Calculated properties

## initially bare Ru(0001), after adsorbing 7.9 I per nm², removal of one surface atom as RuI4(g), 0.76 nm² cell
r²SCAN+rVV10 results
remark: not checked against measurements; an upper bound
energy required for removal at the least strongly held site found, any ligands being taken from the surface: 7.11 eV

## H-adsorbed GaAs(110) (θ = 13.3 H/nm², initially adsorbate-free surface), removal of one surface atom as AsH3(g), 1.35 nm² supercell
rev-vdW-DF2//r²SCAN+rVV10 results
remark: not checked against measurements; a rebuilt layer, which a real surface needn't reach; an upper bound
energy required for removal at the least strongly held site found, any ligands being taken from the surface: 0.25 eV

## initially bare hexagonal La2O3(0001), after adsorbing 11.6 HBr per nm², removal of one surface atom as LaBr3(g), 1.20 nm² cell
RPBE//r²SCAN+rVV10 results
remark: not checked against measurements; a rebuilt layer, which a real surface needn't reach; an upper bound
energy required for removal at the least strongly held site found, any ligands being taken from the surface: 3.03 eV

## initially bare Si0.5Ge0.5(100), with buckled dimers (p(2×2)), after adsorbing 4.9 H per nm², removal of one surface atom as GeH(g), 1.23 nm² cell
rev-vdW-DF2//r²SCAN+rVV10 results
remark: not checked against measurements; an upper bound; one random arrangement of the alloy
energy required for removal at the least strongly held site found, any ligands being taken from the surface: 5.39 eV

## Ir(111) surface carrying 7.9 adsorbed oxygen atoms per nm², with no termination before adsorption, removal of one surface atom as IrO3(g), 0.76 nm² supercell
RPBE//r²SCAN+rVV10 results
remark: not checked against measurements; an upper bound
energy required for removal at the least strongly held site found, any ligands being taken from the surface: 3.47 eV

## Al(100) surface carrying 0.8 adsorbed sulfur atoms per nm², with no termination before adsorption, removal of one surface atom as Al(g), 1.27 nm² supercell
rev-vdW-DF2//r²SCAN+rVV10 results
remark: not checked against measurements; an upper bound
energy required for removal at the least strongly held site found, any ligands being taken from the surface: 3.38 eV

## α-quartz SiO2(0001) with 9.7 F per nm², after adsorbing 2.8 HF per nm², removal of one surface atom as SiF4(g), 1.44 nm² cell
r²SCAN+rVV10 results
remark: not checked against measurements; a rebuilt layer, which a real surface needn't reach; an upper bound
energy required for removal at the least strongly held site found, any ligands being taken from the surface: 2.85 eV

## hexagonal 4H-SiC(11-20), initially bare, with F adsorbed at 22.4 per nm², removal of one surface atom as SiF3(g), 1.07 nm² supercell
r²SCAN+rVV10 results
remark: not checked against measurements; a rebuilt layer, which a real surface needn't reach; an upper bound
energy required for removal at the least strongly held site found, any ligands being taken from the surface: 3.56 eV

## initially bare NbN(100), after adsorbing 20.6 H per nm², removal of one surface atom as NH3(g), 0.78 nm² cell
r²SCAN+rVV10 results
remark: not checked against measurements; a rebuilt layer, which a real surface needn't reach; an upper bound
energy required for removal at the least strongly held site found, any ligands being taken from the surface: 1.13 eV

## rearranged form of fluorinated α-Al2O3(1-102), with terminal F and bridging F, after adsorbing 4.9 HF per nm², removal of one surface atom as H2O(g), 1.22 nm² supercell
r²SCAN+rVV10 results
remark: not checked against measurements; a rebuilt layer, which a real surface needn't reach; an upper bound
energy required for removal at the least strongly held site found, any ligands being taken from the surface: 2.11 eV

## initially bare tetragonal SrTiO3(001), SrO-ended, after adsorbing 14.9 HF per nm², removal of one surface atom as TiF4(g), 1.21 nm² cell
HSE06//r²SCAN+rVV10 results
remark: not checked against measurements; a rebuilt layer, which a real surface needn't reach; an upper bound
energy required for removal at the least strongly held site found, any ligands being taken from the surface: 4.92 eV

## initially bare diamond(100), with symmetric dimers (2×1), after adsorbing 15.8 Cl per nm², removal of one surface atom as CCl2(g), 1.01 nm² cell
rev-vdW-DF2//r²SCAN+rVV10 results
remark: not checked against measurements; a rebuilt layer, which a real surface needn't reach; an upper bound; r2SCAN+rVV10's magnetism here may be an artefact
energy required for removal at the least strongly held site found, any ligands being taken from the surface: 6.00 eV

## (2×1) Ge(100) with H on every dimer atom, one each, after 0.8 nm⁻² of the H is displaced by Br, removal of one surface atom as GeBr(g), 1.28 nm² supercell
HSE06//r²SCAN+rVV10 results
remark: not checked against measurements; an upper bound
energy required for removal at the least strongly held site found, any ligands being taken from the surface: 4.92 eV

## GaN(0001) surface precovered with 3/4 ML NH2 and 1/4 ML NH3 atop Ga, with 1.9 HCl per nm² then adsorbed, removal of one surface atom as NH3(g), 1.05 nm² supercell
RPBE//r²SCAN+rVV10 results
remark: not checked against measurements; a rebuilt layer, which a real surface needn't reach; an upper bound; the polar slab has an unscreened field
energy required for removal at the least strongly held site found, any ligands being taken from the surface: 0.14 eV

## Nb(110) surface carrying 3.3 adsorbed bromine atoms per nm², with no termination before adsorption, removal of one surface atom as Nb(g), 0.92 nm² supercell
RPBE//r²SCAN+rVV10 results
remark: not checked against measurements; an upper bound
energy required for removal at the least strongly held site found, any ligands being taken from the surface: 7.31 eV

## F-adsorbed cubic TaN(100) (θ = 20.8 F/nm², initially adsorbate-free surface), removal of one surface atom as TaF5(g), 0.77 nm² supercell
r²SCAN+rVV10 results
remark: not checked against measurements; a rebuilt layer, which a real surface needn't reach; an upper bound; r2SCAN+rVV10's magnetism here may be an artefact; the slab may be too thin; the starting surface has a lower form
energy required for removal at the least strongly held site found, any ligands being taken from the surface: 3.65 eV